DFT results

harmonic transition-state theory on RPBE//rev-vdW-DF2 predicts that the surface reaction MoOCl<sub>4</sub>(a) → MoOCl<sub>3</sub>(a) + Cl(a) on the Si termination of tetragonal MoSi<sub>2</sub>(112) in the presence of 6.5 preadsorbed Cl atoms per nm² (in-plane cell area 1.24 nm²) (remark: the saddle has no imaginary mode on a rigid slab; the surface itself rearranges; the layer rearranges into a higher form than its reference, and a lower one may exist; may include a further rebuilding of the surface; any barrier to entering the layer is left out; may be too fast, as any rise to the separated fragments isn't counted) has a log10(reaction probability per collision from the gas) at 300 °C, site blocking by the layer ignored of -29.4.
HSE06 on r2SCAN geometries gives Si3Ge (P-4m2) with Sn on 1.04% of the Si sites (3.8×10²⁰ cm⁻³) (ordered alloy, periodic array of neutral dopants, site beside 2 Si and 2 Ge, at the undoped r2SCAN lattice, site symmetry mm2, no spin-orbit coupling) (remark: not checked against measurements; another form is close in energy, and other methods may prefer it) a number of mobile carriers per dopant in the bands of the host of 0.00 and a calculated doped-supercell band gap (filled to empty bands, sampled k-points) of 0.879 eV.
RPBE//rev-vdW-DF2 predicts that cleavage of bromine from surface-bound SiBrI<sub>2</sub>, with SiI<sub>2</sub> and Br both staying adsorbed, on Mo<sub>5</sub>Si<sub>3</sub>(110) terminated by silicon (remark: further bonds break past the saddle) has an activation barrier relative to the adsorbed reactant of 0.13 eV.
DD-PBE0 on r2SCAN geometries gives one excess Mo atom in methyl-terminated silicate glass (SiCOH) having 2 methyl groups per 3 Si atoms (q = +1, mean over supercells) (remark: not checked against measurements; the glass is a bond-switching model; an electronic state is unsure; a lower path may be missing) an energy barrier to migrate 10 Å from the most stable site of 1.50 eV.
PBEsol on HSE06 geometries gives Sc<sub>Hf</sub> in o-HfO<sub>2</sub> (No. 29) (charge 0, spin 1/2, about C1 symmetry, nucleus: Sc with 7 O at 2.11 to 2.31 Å, part of the defect, 2.16 Å from the atom with the most spin) (remark: transition-metal guests' couplings missed their lab check; a lower, rearranged state exists; the electron may be partly the host's own) a scandium-45 isotropic hyperfine constant of -9.83 MHz and a ⁴⁵Sc dipolar hyperfine coupling constant T (A<sub>∥</sub> = a<sub>iso</sub> + 2T) of -0.26 MHz.
HSE06 on r2SCAN geometries gives an O atom (bonded to 2 In and 2 Zn; 3.87 Å from the defect) at interstitial H (charge +1; as a hydroxyl; nearest metals Zn at 2.3 Å, In at 2.6 Å, In at 2.7 Å, In at 2.8 Å and In at 3.0 Å) in amorphous In-Zn oxide (In:Zn = 2:1) (remark: such values missed their lab check; a learned potential made the glass) a NQCC C_Q for ¹⁷O of 1.43 MHz.
transition-state theory on rev-vdW-DF2//r2SCAN+rVV10 predicts that the etch step *AlF + *O + HF(g) + H2O(g) → *AlF-F + *O-H + H2O(g) (HF splitting its H-F bond over AlF and O, with H2O as the proton's relay) on amorphous Al2O3 with 7.2 F per nm² (at a site with one Al that starts bonded to F at 1.78, O at 1.80, O at 1.88, O at 1.88 and O at 1.88 Å, 1.11 nm² cell) (remark: not checked against measurements; a barrierless path may exist; a higher saddle may lie on the way; a lower path may exist; a surface atom is also pulled from its site; one patch of a glass that a learned potential made; one site of one small amorphous model; the products lie above the transition state; the saddle covers only a later part of the step; the surface is metastable, as it has a lower form) has a base-10 logarithm of the rate constant k (s⁻¹) for crossing the activation barrier from the initial state of the reaction path at 25 °C of 8.6, a base-10 logarithm of the rate constant k (s⁻¹) for crossing the activation barrier from the initial state of the reaction path at 250 °C of 10.7 and a base-10 logarithm of the rate constant k (s⁻¹) for crossing the activation barrier from the initial state of the reaction path at 600 °C of 11.9.
r2SCAN with a full core hole predicts that an O atom (neighbours Ga at 1.76 Å (which has 4 O), Ga at 1.77 Å (4 O)) in amorphous In-Ga oxide (In:Ga = 1:2) (defect-free, quenched sample 7, 1 eV broadening, energy scale calibrated to ZnO's measured peak) (remark: not checked against measurements; a learned potential made the glass) has an O K-edge XAS peak cross-section (1st of 3 peaks) of 0.95 Mb, a peak absorption cross section at the oxygen K edge (2nd peak out of 3) of 0.51 Mb and an O K-edge XANES intensity at the top of peak 3 of 3 (as a cross section) of 0.39 Mb.
HSE predicts that Sc on Hf's site next to interstitial H in HfZrO4 (Pc) (net spin 0 μB at charge 0 and 1 μB at charge -1) (remark: one charge is never the lowest (negative U); from an extrapolated curve; such values missed their lab check) has a ΔE<sub>rel</sub> at q = -1, initial geometry q = 0 of 0.82 eV and a dimensionless Huang–Rhys coupling constant S for the defect relaxing in charge state -1 from its charge 0 geometry of 17.
r2SCAN+rVV10//rev-vdW-DF2 predicts that CHCCHCHCHC(ads) on the mixed Ni–Si termination of NiSi(010) (unit cell edges b < a < c) (remark: the same calculation in rev-vdW-DF2 missed its lab check; the surface itself rearranges) has a formation energy with CH<sub>4</sub>(g) and H<sub>2</sub>(g) as reference states of 6.64 eV.
r2SCAN-D4//ωB97X-D3(BJ) gives the gas-phase dissociation SbH(NEtMe)2 → Sb(NEtMe)2 + H (remark: not checked against measurements) a BDE at 0 K of 2.59 eV.
r²SCAN gives the V<sub>N</sub>–P<sub>N</sub> center in hexagonal GaN (net spin moment: 1 μB for charge +2, 0 μB for charge +1) (remark: one charge is never the lowest (negative U); one charge would lose its carrier to a band; this method missed its lab check) an ε(+/2+) − E<sub>v</sub> of -0.13 eV and an E<sub>c</sub> − ε(+/2+) of 2.49 eV.
rev-vdW-DF2 gives CH<sub>3</sub>OH* → CH<sub>3</sub>* + OH* on CO-precovered Ir(211) (9.1 CO/nm²) (in-plane cell area 1.09 nm²) (remark: not checked against measurements) an energy of reaction with all species adsorbed separately of 0.43 eV.
HSE gives O interstitial in 1:2:1 (In:Ga:Zn) amorphous In-Ga-Zn oxide (site hosting a peroxide anion at net defect charge 0, cation–O distances 1.87 Å (Ga) and 2.22 Å (Zn) for one atom, 1.96 Å (Zn) and 2.15 Å (In) for the other) (remark: a learned potential made the glass; not checked against measurements, and a related check on crystals missed; the RPA puts such levels lower in energy; one site in one model; includes a lasting rearrangement of the glass) an E<sub>c</sub> − ε(2-/0) of 1.17 eV.
GGA-PBEsol gives Co (Fm-3m) (in shear on (111) along [1-10], other stresses relaxed) a smallest cobalt–cobalt separation at maximum stress between atoms that were neighbours at zero strain of 2.38 angstrom and a maximum Co-Co distance at maximum stress among pairs that are neighbors at zero strain of 2.61 angstrom.
rev-vdW-DF2//r2SCAN+rVV10 gives the reaction Al(C2H5)* + F* + Zn(C2H5)2(g) → Al(C2H5)2* + ZnF(C2H5)(g) at a top Al atom (originally bonded to 5 F) on α-phase AlF<sub>3</sub>(11-20) (surface area of 1.39 nm² per cell) (remark: not checked against measurements; a state may be metastable) a reaction energy of the ligand's uptake of 2.01 eV.
rev-vdW-DF2 predicts that the band of the in-plane vibration of H bonded to three W (mixed with the up-and-down vibration of H bonded to three W; the higher in wavenumber of 2 such; one mode per cell) at the reacting site after the step EtSH → SEt* + H* (EtSH dissociates at a bond to H) on uncovered (110) face of tungsten (in-plane cell area of 1.1 nm²) (remark: not checked against measurements; the product may have lower forms) has an integrated IR absorption intensity per cell, polarised along the surface normal of 0.1 km/mol.
ωB97M-V//ωB97X-D3(BJ) predicts that the product complex of the gas-phase ligand exchange Sc(MeCp)3 + Al(CH3)3 → Sc(MeCp)2(CH3) + Al(MeCp)(CH3)2 (singlet) (remark: not checked against measurements) has a H(298 K) − ΣH(free reactants, 298 K) of -65.0 kJ mol⁻¹.
r2SCAN+rVV10 predicts that the band of the antisymmetric Si-C stretch of CH3 bonded to Si (mixed with the rock of CH3 bonded to Si; one mode per cell) at the reacting site after the step O-H* + SiMe3(NMe2) → O-SiMe3* + HNMe2 on hydroxylated bixbyite In<sub>2</sub>O<sub>3</sub>(111) slab carrying 3.4 bridge-bonded OH per nm² (in-plane cell area of 1.8 nm²) (remark: such values missed their lab check in r2SCAN+rVV10; noisy force constants; the product may have lower forms) has a harmonic normal-mode frequency of 686 cm⁻¹ and a harmonic frequency ω of the deuterated analog (D for H) of 560 cm⁻¹.
HSE06 ΔSCF on r2SCAN+rVV10 geometries predicts that an F atom (bonded to Ti; accepting an H bond from O; one of 4 alike) of intact adsorbed TiF4 on (0001) face of low quartz (α-SiO<sub>2</sub>), terminated by geminal silanols at 9.7 per nm² (at a coverage of 0.70/nm²) (remark: not checked against measurements) has a F 1s binding energy shift relative to F bonded to Ti in gas-phase TiF<sub>4</sub> of -2.61 eV.
rev-vdW-DF2//r2SCAN+rVV10 gives the etch step (*N)2(*NH)SiF + HF(g) → (*N)2SiF2···*NH2 (HF adding across the Si-N back bond (to *NH); biaxially strained by -4%) on (0001) face of beta-Si<sub>3</sub>N<sub>4</sub> carrying 6.0 NH<sub>2</sub> and 6.0 NH groups per square nanometer (simulation cell of 1.38 nm²) (remark: r2SCAN+rVV10 missed its lab check on barriers; a lower path may exist) an energy barrier from the adsorbed reactants to the transition state of 1.68 eV.
RPBE-D3//r2SCAN+rVV10 gives acetic acid adsorbed on bare Ge(111), with adatoms and rest atoms (2×2) (non-dissociative adsorption, θ = 0.60 nm⁻²) (remark: the same calculation in r2SCAN+rVV10 missed its lab check; at best metastable, as a reacted form is lower in r2SCAN+rVV10) an adsorption energy E<sub>ads</sub> (negative = exothermic) of -0.36 eV.
rev-vdW-DF2 predicts that the reaction Cu(acac)2(g) → Cu(s) + 3/2 Hacac(g) + 1/2 CH2CO(g) + 1/2 C2H2(g) + 1/2 CO(g) (Hacac: acetylacetone (enol), acac: acetylacetonate) (remark: this method missed its lab check, putting depositions too far uphill) has an electronic energy of reaction of 1.64 eV, a free energy change of the reaction at 200 °C, 1 bar of each gas of -0.11 eV, a free energy change of the reaction at 300 °C, 1 bar of each gas of -0.43 eV and a free energy change of the reaction at 400 °C, 1 bar of each gas of -0.75 eV.
LAK on r2SCAN geometries predicts that an O atom (of a hydroxyl; neighbours Ga at 1.89 Å (which has 5 O); H at 0.963 Å; 0.96 Å from the defect) at interstitial H (charge -1; as a hydroxyl; nearest metals Ga at 2.4 Å, Zn at 2.7 Å, Ga at 2.8 Å, Ga at 3.0 Å and Ga at 3.0 Å) in amorphous Ga-Zn oxide (Ga:Zn = 2:1) (remark: such values missed their lab check; a learned potential made the glass; metals trap two of the electrons) has a NQCC C_Q for ¹⁷O of -7.82 MHz and an electric-field-gradient (EFG) asymmetry η of 0.55.